1. 3C-SiC [F-43m], Fe on Si's site, in its lowest form at each charge: hybrid DFT (HSE06) (remark: not checked against measurements) ΔE^f (q = 0, hydrostatic, ΔV/V0 = -1.5%) 71 meV, ΔE^f (q = 0, hydrostatic, ΔV/V0 = +1.5%) -71 meV, change in defect formation energy at -2% biaxial strain in the (001) plane, most favorable orientation, charge state 0 10 meV, change in defect formation energy at +2% biaxial strain in the (001) plane, most favorable orientation, charge state 0 -285 meV, formation energy at +1% strain under [110] uniaxial stress relative to the unstrained crystal, charge state 0, energetically most favourable orientation -69 meV
2. amorphous SiO2 with 4.1 OH per nm², band of the bend of OH bonded to Si (mixed with the Si-O stretch of OH bonded to Si; motion of the slab's own bonds; the 4th highest in wavenumber of 4 such; one mode per cell) at the reacting site before the step O-H* + SiMe2(NMe2)2 → O-SiMe(NMe2)2* + CH4, 1.5 nm² cell: DFT (PBEsol) (remark: not checked against measurements; one small patch, and a learned potential made the glass; less sure, as it couples to atoms that were held) infrared intensity per cell for polarization perpendicular to the surface 14 km/mol
3. unsaturated bond on a C atom bonded to three Si atoms, close to the interface of Al2O3 on 4H-SiC(0001), 0.9 Å into the 4H-SiC from interface 2, the C face, (000-1), of 4H-SiC against Al2O3, total charge 0, reaction: C• + H2 → C-H + H: DFT (r2SCAN) (remark: one path at one site in one model; the released atom ends up bonded, not free; the products have a lower arrangement; the same calculation in HSE06 missed its lab check) ETS − EFS 0.29 eV
4. Al(C2H5)(MeCp) adsorbed on Al/Sc-terminated Al3Sc(111): r²SCAN+rVV10//rev-vdW-DF2 (remark: the same calculation in rev-vdW-DF2 missed its lab check) formation energy, ΔE_form, using solid Al, CH4 gas and H2 gas as references 7.44 eV
5. amorphous In-Ga oxide (In:Ga = 1:1), O atom (bonded to 3 In and 1 Ga; 3.13 Å from the defect) at interstitial H (charge -1; as H on metal; nearest metals In at 1.8 Å, Ga at 2.1 Å, In at 2.3 Å, Ga at 3.3 Å and In at 3.4 Å): DFT (r2SCAN) (remark: such values missed their lab check; a learned potential made the glass; usually not the lowest form at this charge) ¹⁷O quadrupolar coupling constant C_Q -2.70 MHz, quadrupolar asymmetry 0.43
6. gas-phase dissociation ZnMe(O2CH) → Zn(O2CH) + CH3: ωB97M-V//ωB97X-D3(BJ) (remark: not checked against measurements) bond dissociation energy at 0 K 3.16 eV
7. amorphous In-Ga-Zn-O (In:Ga:Zn = 1:1:2), Zn atom (bonded to 4 O; 3.56 Å from the defect) at an O vacancy (charge 0; the missing O was bonded to 1 Ga and 3 Zn; nearest metals Ga at 1.4 Å, Zn at 1.7 Å, Zn at 2.0 Å, Zn at 2.2 Å and In at 2.9 Å): DFT (r2SCAN) (remark: such values missed their lab check; a learned potential made the glass) ⁶⁷Zn C_Q 11.7 MHz, quadrupolar asymmetry 0.72
8. sinoite (disilicon dinitride oxide), V_O-H_i associate, charge +1, Cs symmetry, local vibrational mode: the 2nd highest of 2, a bend or wag of H across its bonds to Si and Si, in a phonon gap: DFT (r2SCAN) (remark: the H fills the vacancy) mode kinetic energy fraction on the defect H 0.66, fraction of the mode's kinetic energy on a Si atom 1.70 Å from the defect's H atom 0.03, fraction of the mode's kinetic energy on a Si atom 1.71 Å from the defect's H atom 0.02
9. β-Si3N4(0001) with 6.0 × 10¹⁴ cm⁻² OH and 6.0 × 10¹⁴ cm⁻² NH, reaction O-H* + HfCp2Cl2 → O-Hf(C5H5)Cl2* + CpH (HfCp2Cl2 = dichlorobis(cyclopentadienyl)hafnium), surface cell area 1.50 nm², p = 10 Pa: transition-state theory on optB88-vdW//r²SCAN+rVV10 (remark: r2SCAN+rVV10 missed its lab check on sticking probabilities; the slab has a lower form; with estimated vibrations) log10 of the site-normalized net reaction rate in s⁻¹ at 150 °C, with competing channels neglected -9.6, log10 of the site-normalized net reaction rate in s⁻¹ at 250 °C, with competing channels neglected -8.0, log10 of the site-normalized net reaction rate in s⁻¹ at 350 °C, with competing channels neglected -6.8, log10 of the site-normalized net reaction rate in s⁻¹ at 450 °C, with competing channels neglected -6.0
10. the gas-phase ion-pair formation e⁻ + nPrOH → CH3CH2CH2O⁺ (rearranged) + H⁻ + e⁻, parent molecule: 1-propanol: B2GP-PLYP-D3(BJ)//ωB97X-D3(BJ) (remark: not checked against measurements) reaction threshold energy from thermochemistry at 0 K 9.92 eV
11. InGaZnO4 in the amorphous phase, O atom (bonded to 2 In, 1 Ga and 1 Zn at 1.90 to 2.24 Å), pristine, quenched model 5: LAK on r²SCAN geometries (remark: such values missed their lab check; a learned potential made the glass; the sign means little, as η is near 1) ¹⁷O quadrupolar coupling constant C_Q -1.69 MHz
12. amorphous In-Ga oxide (In:Ga = 1:2), Ga atom (neighbours O at 1.82, 1.87, 1.90 and 1.90 Å; nearest metal Ga at 2.99 Å; 5.39 Å from the defect) at an O vacancy holding one H (charge 0; as H on metal; the missing O was bonded to 1 In and 3 Ga; nearest metals Ga at 2.1 Å, In at 2.1 Å, Ga at 2.3 Å, Ga at 2.4 Å and Ga at 3.3 Å): DFT (r2SCAN) (remark: not checked against measurements; a learned potential made the glass; this method's Ga and In couplings were 30 to 70% too small in two measured radicals; the isotropic part lacks core polarization; this form is never the stable one in HSE06) isotropic average Tr(A)/3 of the ⁶⁹Ga hyperfine tensor 79.9 MHz, ⁶⁹Ga hyperfine tensor eigenvalue closest to zero 76.5 MHz, ⁶⁹Ga hyperfine tensor eigenvalue of second-largest magnitude 76.7 MHz, largest-magnitude principal value of the ⁶⁹Ga hyperfine tensor 86.5 MHz
13. bare Ru(0001), methanethiol adsorbed, 1.01 nm² cell, gas at 10 Pa: transition-state theory on optB88-vdW//r²SCAN+rVV10 (remark: not checked against measurements) log₁₀ of the equilibrium fractional surface coverage of the undissociated molecule at 250 °C, reactions excluded -0.1
14. diamond cubic Si [Fd-3m], interstitial Mn, charge +2, spin 5/2, about Td symmetry, nucleus: Si with 4 Si at 2.35 to 2.43 Å and 1 Mn at 2.48 Å, 2.48 Å from the atom with the most spin, mean of 4 alike: PBEsol on HSE06 geometries net spin within the atom's Voronoi cell 0.095 electrons
15. SiCl(ads) on CO-precovered Rh(111) with a CO areal density of 7.9 × 10^14 cm⁻², 1.01 nm² of surface per periodic cell: RPBE//rev-vdW-DF2 (remark: the same calculation in rev-vdW-DF2 missed its lab check on clean surfaces) formation energy referenced to gas-phase SiH4, HCl and H2 -1.54 eV, E_ads − E_ads(clean surface), positive if weaker 0.76 eV
16. the reaction CH2CH(CH2)O* → CH2CHCH2* + O* on Mo(321): optB88-vdW//rev-vdW-DF2 (remark: not checked against measurements) reaction energy at infinite separation of the adsorbed species -1.68 eV
17. organosilicate glass (SiCOH) with one methyl group to three Si (modelled as Si30C10O55H30), reaction Si-O + H2O → Si-OH + H-O of one molecule with one Si-O bond, at one 1.6 Å bond picked as typical, with the attacked Si bonded to 4 O, and the leaving O to 2 Si at an angle of 164° to the bond: r²SCAN+rVV10 (remark: the glass is a bond-switching model; a higher saddle may lie on the way) zero-point energy (ZPE) contribution to the transition state energy, referenced to the isolated molecule and the empty glass 0.06 eV
18. clean w-ZnO(10-10), reaction Zn* + WCl6(g) → [1 W in Zn's place, with 4 Cl adsorbed]* + ZnCl2(g) at a top Zn atom (originally bonded to 3 O), simulation cell with a 1.34 nm² cross-section parallel to the surface: HSE06-D3(BJ)//r²SCAN+rVV10 (remark: not checked against measurements; a state may be metastable) ΔE_conv -6.31 eV
19. cubic boron arsenide, V_B center, lowest-energy configuration for each charge state: DD-r²SCAN (remark: the spin is unsure; not checked against measurements) principal value of the isotropic elastic dipole tensor, P, for q = 0 (positive = expansive) -0.2 eV
20. CH2CH adsorbed on Al/Ni-terminated NiAl(110) precovered with 6.4 Al(CH3) per nm², 0.94 nm² cell: optB88-vdW//rev-vdW-DF2 (remark: the same calculation in rev-vdW-DF2 missed its lab check on clean surfaces; the layer rearranges into a higher form than its reference, and a lower one may exist) E_form using CH4 gas and H2 gas as references 3.01 eV, E_ads − E_ads(clean surface), positive if weaker 0.61 eV
21. amorphous BN with sp² bonding, one He atom: r²SCAN on r²SCAN+rVV10 geometries (remark: not checked against measurements; the glass is a bond-switching model) median Ea for permeation (highest transition state on the easiest route through the glass vs. the free gas, n = 5 cells) 1.10 eV, median migration energy Em of 5 model cells (deepest site to the peak of the lowest-barrier path across the glass) 1.11 eV
22. amorphous HfO2 with a surface OH density of 6.7 nm⁻², surface O atom (bonded to 2 Hf, and to Mo of the adsorbate; 1.7 Å below the adsorbate-free surface's top heavy atom) beside intact adsorbed MoOCl4, adsorbed at an areal density of 0.84/nm²: HSE06 ΔSCF on r²SCAN+rVV10 geometries (remark: its lab check passed, but had no case like this; one small patch, and a learned potential made the glass; at best metastable, as a reacted form is lower; a bond of the surface opens) O 1s core ionization energy (relative to the vacuum level of the surface with no adsorbate, calibrated using one experimental peak) 535.79 eV, O 1s core-level shift with respect to the substrate line 1.44 eV
23. amorphous In-Ga-Zn oxide (In:Ga:Zn = 10:1:1), O atom (bonded to 4 In; 2.94 Å from the defect) at an O vacancy (charge 0; the missing O was bonded to 4 In; nearest metals In at 1.9 Å, In at 2.1 Å, In at 2.3 Å, In at 2.3 Å and In at 3.4 Å): DFT (r2SCAN) (remark: such values missed their lab check; a learned potential made the glass) ¹⁷O quadrupolar coupling constant C_Q 2.57 MHz, quadrupolar asymmetry 0.53
24. aqueous cleavage of the Si-Si bond of Si(OSiH3)(SiH3)(OH)-SiH3 (a cluster model of silicon with oxygen) by water, associative pathway in pure water, 3 extra explicit H2O: LC-ωPBE-D3(BJ)/SMD//B3LYP-D4 (remark: this method missed its lab check; in ωB97M-V/SMD it lies below a neighboring minimum, so is no barrier from that side) free energy of TS1 with respect to the isolated reactants at 25 °C (Si–O formation with 2 H transfers) 79.4 kJ mol⁻¹, G(TS3, H transfer) − G(isolated reactants) at 25 °C 82.5 kJ mol⁻¹
25. the reaction cyclo[CCCH2CHCHCHCHCH]* → cyclo[CCCH2CCHCHCHCH]* + H* on Al/Ir-terminated IrAl(110): optB88-vdW//rev-vdW-DF2 (remark: not checked against measurements) reaction energy at infinite separation of the adsorbed species 0.80 eV
26. hydroxylated MgO(111), with 13.1 bridging OH per nm², band of the O-H stretch of weakly hydrogen-bonded OH bonded to three Mg (3 modes per cell) at the reacting site after the step O-H* + SiMe3(NMe2) → O-SiMe3* + HNMe2, cell covering 0.9 square nanometres: DFT (PBEsol) (remark: not checked against measurements; the product may have lower forms; rough, from few k-points) per-cell infrared absorption intensity summed over x and y in the surface plane 120 km/mol
27. reaction ZrCl3(OSiH3)(g) + e⁻ → ZrCl2(OSiH3)⁻(g) + Cl(g): PBE0-D3(BJ)//ωB97X-D3(BJ) (remark: not checked against measurements) reaction threshold energy from thermochemistry at 0 K 3.93 eV
28. clean (100)-oriented TiN surface, bis(cyclopentadienyl)dihydridomolybdenum adsorbed on a full inhibitor layer of bis(dimethylamino)dimethylsilane (bound by SiMe2(NMe2)2 → SiC4H12N* + C2H6N*; 1.1 per nm²), less one molecule per cell,, cell footprint 1.78 nm²: r²SCAN+rVV10 (remark: not checked against measurements) adsorption energy for molecular (undissociated) adsorption, negative if favorable -2.07 eV
29. Al-doped, O-deficient anatase TiO2 (4 Al_Ti + 2 V_O in 8 f.u.), fully optimized lattice, most stable atomic arrangement found: HSE06 on r²SCAN+rVV10 geometries (remark: the same calculation in r2SCAN+rVV10 missed its lab check; the rutile cell is probably only metastable; the anatase cell is probably only metastable; the anatase cell is partly reconstructed; these methods wrongly put other TiO2 phases below rutile) relative phase energy E − E(rutile) -255.4 meV per formula unit
30. the gas-phase reaction WF6 + Si(OH)(NH2)3 → W(OSi(NH2)3)F5 + HF, second reactant: a molecular model of a silanol on nitride; surface modeled: silicon nitride: PBE0-D3(BJ)//ωB97X-D3(BJ) (remark: not checked against measurements) enthalpic barrier at 298 K from infinitely separated reactants along the singlet reaction path 42.0 kJ mol⁻¹
31. [Co(C4H4O5)(H2O)3] (solvent: water), octahedral, quartet, ligand bound by 1 alcohol OH and 2 carboxyl O, protonated at coordinated alcohol O; ligand, in any protonation state: L-malate: ωB97M-V/SMD//B3LYP-D4 with no outer waters intrinsic atomic orbital partial charge on cobalt 1.41 e, intrinsic atomic orbital charge on the L-malate ligand -1.66 e, mean IAO charge of the aqua ligands 0.08 e, charge of the most positive hydrogen atom in the intrinsic atomic orbital basis 0.435 e, Co spin population 2.78
32. B1-phase AlN with Mg occupying 8.33% and Hf occupying 8.33% of cation sites, unstressed, disorder represented by a single Al40Mg4Hf4N48 quasirandom cell: DFT (LDA) (remark: the same calculation in r2SCAN+rVV10 missed its lab check) ΔE vs. wurtzite (B4) 114.1 meV per formula unit